DFT-PBEsol predicts that ordered Sn0.5Si0.5O2 (space group No. 109) has a minimum optical phonon frequency ω_min at the Γ point (imaginary modes negative) of 78.67 1/cm.
DFT-r2SCAN gives Sc2Mg (space group No. 194) (on the lattice of Sc2Al) a density of electronic states g(E) within roughly 0.2 eV on either side of the Fermi level of 1.136 states/eV per atom.